* KNi2S2 [I4/mmm]: r2SCAN meta-GGA density 4.06 g/cm³, energy above competing phases 41 meV/atom, cohesive energy 3.95 eV/atom, states at Fermi level 0.58 per eV per atom
* Sr2YOsO6 [P4/mnc]: r2SCAN meta-GGA density 6.61 g/cm³, energy above competing phases 15 meV/atom, cohesive energy 6.03 eV/atom
* Ti3Si2 [P4/mbm]: r2SCAN meta-GGA density 4.38 g/cm³, energy above competing phases 13 meV/atom, cohesive energy 5.46 eV/atom, states at Fermi level 0.75 per eV per atom
* Bi [C2/m]: r2SCAN+rVV10 density 10.45 g/cm³, energy above competing phases 67 meV/atom, cohesive energy 2.46 eV/atom, states at Fermi level 0.512 per eV per atom; vs observed: Bi (R-3m): cohesive energy 209.6 kJ/mol (sublimation enthalpy at 298 K); Bi (rhombohedral, R-3m): density 9.78 g/cm³ (293 K)
* YTi2Ga4 [I4/mmm]: r2SCAN meta-GGA density 6.22 g/cm³, energy above competing phases 24 meV/atom, cohesive energy 4.16 eV/atom, states at Fermi level 0.51 per eV per atom
* MnFe2Al3 [P4/mmm]: DFT (PBEsol) density 5.78 g/cm³, energy above competing phases 27 meV/atom, states at Fermi level 0.79 per eV per atom
* Sr3Cu2Fe2O5S2 [I4/mmm]: r2SCAN meta-GGA density 5.32 g/cm³, energy above competing phases -6 meV/atom, cohesive energy 5.01 eV/atom
* Si2Se [Cmcm]: rev-vdW-DF2 density 3.27 g/cm³, energy above competing phases 44 meV/atom
* NaCuNi2F7 [C2/c]: r2SCAN+U+rVV10 density 4.44 g/cm³
* Ca3YNi8 [R3m]: r2SCAN meta-GGA density 6.24 g/cm³, energy above competing phases 22 meV/atom, cohesive energy 4.15 eV/atom, states at Fermi level 0.94 per eV per atom
* AuGa [Pnma]: DFT-LDA density 13.12 g/cm³, energy above competing phases -31 meV/atom, states at Fermi level 0.25 per eV per atom
* HfCrSi [Pnma], NSP calculation: r2SCAN meta-GGA density 9.56 g/cm³, cohesive energy 5.37 eV/atom, states at Fermi level 0.459 per eV per atom
* terbium sesquiselenide (Tb2Se3) [Pnma]: HSE06+D3 density 7.87 g/cm³, energy above competing phases -86 meV/atom
* KZnSb [P6_3/mmc]: r2SCAN meta-GGA density 4.02 g/cm³, energy above competing phases -107 meV/atom, cohesive energy 2.15 eV/atom
* Ca2PdSi [Amm2]: r2SCAN meta-GGA density 3.60 g/cm³, energy above competing phases 67 meV/atom, cohesive energy 3.89 eV/atom, states at Fermi level 0.54 per eV per atom
* BaSr2O3 [Immm]: r2SCAN meta-GGA density 5.38 g/cm³, energy above competing phases 25 meV/atom, cohesive energy 5.24 eV/atom